Simulation summary

Compound & Space group & Method & Result \\
\hline
Y4Ru3Ag & P4/mmm, #123 & DFT (r2SCAN) & N_4d(E_F) of Y in states/(eV·Y atom) 0.38; N_4d(E_F) of Ru in states/(eV·Ru atom) 0.42; N_4d(E_F) of Ag in states/(eV·Ag atom) 0.048 \\
Sn3GeTe4 & R3m, #160 & r²SCAN+rVV10 & m*_DOS (electrons) 0.39 mₑ; 300 K effective density of conduction-band states N_C 6e+18 per cm³; energy of the next conduction band above the lowest one 0.08 eV; effective mass of a hole (m*_h) 0.097 mₑ; effective hole mass for density of states calculations 0.16 mₑ; effective density of states for holes at T = 300 K 1.6e+18 per cm³ \\